First-principles data

silver pyrotungstate (Ag₂W₂O₇) (space group Cmc2₁) by HSE06 hybrid DFT → calculated band gap Eg 2.89 eV
CsBAsO₄F (space group P2₁3) by HSEsol → calculated band gap Eg 6.80 eV